crystal, symmetry, system, theory, remark, result
AlCuNiNb, P-6m2, -, DFT (PBEsol), without LO-TO splitting, top zone-centre optical mode 372 cm⁻¹
Zn3CdO4, P-4m2, -, DFT (PBEsol), -, hole effective mass mh* harmonically averaged over directions 0.232 m_e
LaTeF, P4/nmm, -, SOGGA, -, lowest optical-branch frequency at the BZ center (negative for an imaginary mode) 73.77 cm⁻¹
Ta3In, P4/mmm, +2.4% biaxial strain in the (100) plane, PET-MAD-S 1.6 (machine-learned potential), -, strain energy 11.37 meV/atom; mean in-plane stress σ∥ (positive = tensile) 3.853 GPa